Calculated properties

r2SCAN+rVV10 run on bare TiN(100) surface, surface Ti atom (bonded to 5 N, and to Cl of the adsorbate; level with the adsorbate-free surface's top heavy atom; one of 4 alike) beside intact adsorbed ZrCl4, 0.86 nm⁻² coverage finished: shortest bond length Ti-N = 2.06 Å, longest bond length Ti-N = 2.21 Å, bond length Ti-Cl (to the adsorbate) = 2.58 Å